Computed values

At the r2SCAN+SOC level, the (110) facet of tetragonal intermetallic Nb3Ru4Al (P4/mmm, No. 123) (8.7 Å film) (remark: doubtful) shows a D(E) averaged from about 0.2 eV below to about 0.2 eV above E_F of 0.513 states/eV per atom.
At the r2SCAN+rVV10 level, tetragonal intermetallic NiCu3 (P4/mmm, No. 123) shows a D(E) averaged from about 0.2 eV below to about 0.2 eV above E_F of 0.528 states/eV per atom and an average v_F of 5.377 10⁵ m/s.
According to PBEsol+SOC, tetragonal intermetallic Ti4CoZn3 (P4/mmm, No. 123) has a D(E) averaged from about 0.2 eV below to about 0.2 eV above E_F of 0.749 states/eV per atom.
At the DFT (r2SCAN) level, the (110) facet of tetragonal Au3InSb2 (gold indium antimonide) (I4/mmm, No. 139) (5.6 Å film) shows a D(E) averaged from about 0.2 eV below to about 0.2 eV above E_F of 0.546 states/eV per atom.
According to DFT (r2SCAN), a (001)-cut slab of intermetallic ScGaAl (about 8 Å thick (on the ordered crystal's own axes), with In for the outermost Ga) has a D(E) averaged from about 0.2 eV below to about 0.2 eV above E_F of 0.544 states/eV per atom.
At the DFT (LDA) level, the (11-20) facet of hexagonal intermetallic Cu3Sn (P63/mmc, No. 194) (11.0 Å film) shows a D(E) averaged from about 0.2 eV below to about 0.2 eV above E_F of 0.369 states/eV per atom.
At the BLYP level, the (010) surface of Zr4Ta2C5 (C2/m) (9.7 Å film) shows a D(E) averaged from about 0.2 eV below to about 0.2 eV above E_F of 0.637 states/eV per atom.
At the vdW-DF2 level, Ti5Pt4Pd (P4/mmm) shows a D(E) averaged from about 0.2 eV below to about 0.2 eV above E_F of 1.100 states/eV per atom.
At the DFT (PBEsol) level, the (010) facet of orthorhombic VWGeSi3 (Amm2, No. 38) (4.5 Å film) shows a D(E) averaged from about 0.2 eV below to about 0.2 eV above E_F of 0.968 states/eV per atom.
At the hybrid DFT (HSE06) level, a (100)-cut slab of intermetallic BaAg3In (about 8 Å thick, with Au for the outermost Ag) shows a D(E) averaged from about 0.2 eV below to about 0.2 eV above E_F of 0.434 states/eV per atom.
At the DFT (r2SCAN) level, the (100) facet of orthorhombic TaAlB (tantalum aluminum boride) (Cmcm, No. 63) (9.9 Å film) shows a D(E) averaged from about 0.2 eV below to about 0.2 eV above E_F of 0.533 states/eV per atom.
At the DFT (PBEsol) level, the (001) surface of RhPt2Bi4 (C2/m) (18.2 Å film) shows a D(E) averaged from about 0.2 eV below to about 0.2 eV above E_F of 0.536 states/eV per atom.